First-principles data

## CaTiPt₂Al (I4̄m2, #119)
HISS results
compression modulus: 118 GPa

## IrRuGe (P6̄2m, #189)
GGA-PBEsol results
atomic volume: 14.4 Å³/atom

## TaMn₂ (I4/mmm, #139)
MS-B86bl results
theoretical band gap: 0.00 eV

## ReMo₃Se₈ (P6̄m2, #187)
DFT-LDA results
theoretical band gap: 0.00 eV

## B₄P₂AsSb (Amm2, #38)
M11-L results
hole effective mass mh* harmonically averaged over directions: 0.263 m₀

## Pd₄NiAu (P4/mmm, #123)
PBEsol+DMFT results
maximum long-time d-shell magnetic moment in the paramagnetic phase: 0.735 Bohr magnetons
largest instantaneous d-electron local moment: 1.074 Bohr magnetons
m*/m_band: 1.627

## ordered Zr₀.₂₅Hf₀.₇₅C (Cmmm, #65), in the ZrTa₃C₄ lattice
HSE06 hybrid DFT results
N(E) within ~0.2 eV of EF: 0.095 states/eV per atom

## ordered CdS₀.₂₅Te₀.₇₅ (R3m, #160)
DFT-LDA results
remark: doubtful: the gap is so narrow that the bands may be crossed or inverted
theoretical lowest direct band-gap energy E_dir: 0.052 eV